At the PBEsol with a finer k-mesh on r²SCAN+rVV10 geometries level, a shorted capacitor of tetragonal (P4mm) PbTiO3 (001) between Ru-ended RuAl(001) electrodes (16 cation planes thick, ending in TiO2 below and PbO above, CsCl-type RuAl strained to fit the film, abrupt single-domain model) (remark: not checked against measurements; the electrode is strained by up to 8.0%; an energy is sensitive to spin) shows an energy difference between the polarities (polarized up minus down) of 0.41 J/m².
At the RPBE on r²SCAN+rVV10 geometries level, ferroelectric orthorhombic (Pca2_1) Hf0.5Zr0.5O2(111) sandwiched between short-circuited Pt(111) electrodes (6 cation planes thick, ordered alloy, fcc Pt strained to fit the film, abrupt single-domain model, polarization counted from cubic fluorite, with Nb in place of all the outermost cations and 1/2 O added for each outermost cation at its top interface) (remark: not checked against measurements; an electrode reconstructed) shows an energy difference between the polarities (polarized up minus down) of 0.53 J/m².